Computed values

Compound, Space group, Functional, Result
Ga1 In4 Mg1, C2/m, DFT-r2SCAN, quadrupole coupling size (Ga) 11.6 MHz; highest NQR line (Ga) 5.83 MHz
Ca2 Pt3, Cmce, DFT-r2SCAN, elastic constant (C11) 203 GPa; elastic constant (C12) 67.9 GPa; elastic constant (C13) 80.9 GPa; elastic constant (C22) 121 GPa; elastic constant (C23) 85.1 GPa; elastic constant (C33) 137 GPa
Ac1 F6 Li1 Ni1, P312, r²SCAN+U, mean electron mass 24.00 electron masses
N1 O3 Ti4, Pm-3m, DFT-r2SCAN, states at the Fermi level per eV per atom of its element (Ti 3d) 1.03; states at the Fermi level per eV per atom of its element (O 2p) 0.097; states at the Fermi level per eV per atom of its element (N 2p) 0.10
Au1 Te2 Y1, R3m, DFT-HSE06, calculated least direct gap 1.16 eV; calculated band gap with spin-orbit coupling 0.79 eV; calculated least direct gap with spin-orbit coupling 0.98 eV
La3GeTe2, C2/c, r²SCAN+rVV10, volume 32.9 Å³ per atom
Sr2Ca2Bi2Se, I4/mmm, r²SCAN+rVV10, nearest neighbours (Ca–Se) 2.66 Å; nearest neighbours (Sr–Se) 3.09 Å; nearest neighbours (Sr–Bi) 3.36 Å
EuAl4, I4/mmm, DFT-r2SCAN, mean Bader basin volume (Eu) 21.1 Å³; mean Bader basin volume (Al) 20.2 Å³
Fr2 Li1 P1 S4, Fddd, r²SCAN+rVV10, mean Bader basin volume (Fr) 43.7 Å³; mean Bader basin volume (Li) 3.4 Å³; mean Bader basin volume (P) 10.2 Å³; mean Bader basin volume (S) 35.3 Å³
Ag1 Li1 Pu2 S4, P2/m, DFT-r2SCAN, volume 21.8 Å³ per atom
Ba1 Mg2 Pd3, P6/mmm, DFT-r2SCAN, states at the Fermi level per eV per atom of its element (Ba 5d) 0.52; states at the Fermi level per eV per atom of its element (Pd 4d) 0.10
Ba3 Bi2 S7, C2/m, r²SCAN+rVV10, energy of formation -1.47 eV per atom
Ag1 Cl5 Cu1 K1, C2/c, r²SCAN+U+rVV10, nearest neighbours (Cu–Cl) 2.22 Å; nearest neighbours (Ag–Cl) 2.44 Å; nearest neighbours (K–Cl) 3.17 Å
La3MoC3, Cmcm, DFT-r2SCAN, elastic constant (C11) 146 GPa; elastic constant (C12) 67.0 GPa; elastic constant (C13) 56.3 GPa; elastic constant (C22) 137 GPa; elastic constant (C23) 52.3 GPa; elastic constant (C33) 194 GPa
Mg1 Sc8, Fmmm, DFT-r2SCAN, mean Bader basin volume (Sc) 23.2 Å³; mean Bader basin volume (Mg) 29.1 Å³
S8 Sn1 Tl3 Y3, R-3m, r²SCAN+rVV10 shifted to the HSE06 gap, calculated onset above band gap 1.03 eV; onset of direct absorption at 10 per μm 3.52 eV; direct absorption at 589 nm 0.76 per μm; efficiency of an ideal solar cell 0.5 μm thick by direct absorption 5.9 %